NiFeGeO$_4$ in Fd$\bar{3}$m, disordered solid solution; r2SCAN+U; alloy mixing energy E$_{mix}$ 4.5 meV/atom; solid-solution interaction parameter W 0.062 eV per shared site; total spin moment per atom 0.00 Bohr magnetons per atom; D$_{calc}$ 5.76 g/cm3; (V − V$_{Vegard}$)/V$_{Vegard}$ 0.0 %
Sc$_{1.25}$Ti$_{3.75}$Ge$_4$ in Pnma, disordered solid solution; DFT-r2SCAN; alloy mixing energy E$_{mix}$ 39.5 meV/atom; solid-solution interaction parameter W 0.379 eV per shared site; total spin moment per atom 0.02 Bohr magnetons per atom; D$_{calc}$ 5.77 g/cm3; (V − V$_{Vegard}$)/V$_{Vegard}$ -0.3 %
Ta1.875Ru1.125N5 in Cmcm, random alloy; DFT-r2SCAN (remark: One of its two starts of the spins gave no result, and may have been far lower, so its energies are only upper limits); alloy mixing energy E$_{mix}$ 110.3 meV/atom; solid-solution interaction parameter W 1.255 eV per shared site; D$_{calc}$ 8.71 g/cm3; (V − V$_{Vegard}$)/V$_{Vegard}$ 0.5 %
Mn$_{0.25}$Ni$_{0.75}$MoO$_4$ in P2/c, disordered solid solution; r2SCAN+U; alloy mixing energy E$_{mix}$ 2.8 meV/atom; solid-solution interaction parameter W 0.090 eV per shared site; total spin moment per atom 0.00 Bohr magnetons per atom; D$_{calc}$ 5.58 g/cm3; (V − V$_{Vegard}$)/V$_{Vegard}$ -0.2 %
Co$_{0.5}$Ni$_{0.5}$Al in Pm$\bar{3}$m, disordered solid solution; DFT-r2SCAN; alloy mixing energy E$_{mix}$ 12.4 meV/atom; solid-solution interaction parameter W 0.099 eV per shared site; D$_{calc}$ 6.12 g/cm3; (V − V$_{Vegard}$)/V$_{Vegard}$ 0.8 %
Gd1.5Y0.5Ti2O7 in Fd-3m, random alloy; DFT-r2SCAN; alloy mixing energy E$_{mix}$ 0.1 meV/atom; solid-solution interaction parameter W 0.002 eV per shared site; total spin moment per atom 0.00 Bohr magnetons per atom; D$_{calc}$ 6.18 g/cm3; (V − V$_{Vegard}$)/V$_{Vegard}$ 0.0 %
In$_{0.767}$Ge$_{0.233}$Te in Fm$\bar{3}$m, disordered solid solution; r2SCAN+rVV10; alloy mixing energy E$_{mix}$ 5.9 meV/atom; solid-solution interaction parameter W 0.066 eV per shared site; D$_{calc}$ 6.68 g/cm3; (V − V$_{Vegard}$)/V$_{Vegard}$ 0.2 %
MgSe$_{0.378}$Te$_{0.622}$ in F$\bar{4}$3m, disordered solid solution; r2SCAN+rVV10; alloy mixing energy E$_{mix}$ 14.4 meV/atom; solid-solution interaction parameter W 0.122 eV per shared site; D$_{calc}$ 3.65 g/cm3; (V − V$_{Vegard}$)/V$_{Vegard}$ -0.3 %
Ti$_5$Se$_3$Te in I4/m, disordered solid solution; DFT-r2SCAN; alloy mixing energy E$_{mix}$ 16.3 meV/atom; solid-solution interaction parameter W 0.196 eV per shared site; total spin moment per atom 0.00 Bohr magnetons per atom; D$_{calc}$ 5.71 g/cm3; (V − V$_{Vegard}$)/V$_{Vegard}$ -0.3 %
In0.733Ru0.267Sb in F-43m, random alloy; r2SCAN+rVV10; alloy mixing energy E$_{mix}$ 69.4 meV/atom; solid-solution interaction parameter W 0.710 eV per shared site; total spin moment per atom 0.00 Bohr magnetons per atom; D$_{calc}$ 6.10 g/cm3; (V − V$_{Vegard}$)/V$_{Vegard}$ -0.4 %
SrZr0.375Sn0.625O3 in I4/mcm, random alloy; DFT-r2SCAN (remark: The cell didn't keep the structure that is given, since the atoms of one kind of site moved 0.33 Å together, so its values are those of a distorted form); alloy mixing energy E$_{mix}$ -12.3 meV/atom; solid-solution interaction parameter W -0.261 eV per shared site; D$_{calc}$ 6.00 g/cm3; (V − V$_{Vegard}$)/V$_{Vegard}$ 0.2 %
La$_2$NiPt$_{0.25}$Mn$_{0.75}$O$_6$ in P2$_1$/c, disordered solid solution; r2SCAN+U; alloy mixing energy E$_{mix}$ 3.8 meV/atom; solid-solution interaction parameter W 0.203 eV per shared site; total spin moment per atom 0.42 Bohr magnetons per atom; D$_{calc}$ 7.30 g/cm3; (V − V$_{Vegard}$)/V$_{Vegard}$ 0.1 %